Simulation summary

## CsNaTiO3 [Cmcm]
HSE06 results
computed band gap: 5.2 eV

## Tl2HgBr4 [P21]
r2SCAN+rVV10 results
volume: 34 Å³/atom

## Cs1 Hg3 O6 Sb1 [R3̄]
r2SCAN+rVV10 results
volume: 22 Å³/atom

## Ag3VSe4 [P-43m]
PBE results
density: 4.79 g/cm³
energy above competing phases: -24 meV/atom
cohesive energy: 3.28 eV/atom

## H6 V1 Zr2 [P4/nmm]
r2SCAN results
formation energy: -0.5 eV/atom

## Au1 Na2 O2 [Ibam]
HSE06+D3 results
computed band gap: 0.0 eV

## AsSeI [P3m1]
r2SCAN results
formation energy: -0.1 eV/atom

## Cd2AlSbO6 [P21/c]
r2SCAN results
density: 7.17 g/cm³
energy above competing phases: 23 meV/atom
cohesive energy: 4.44 eV/atom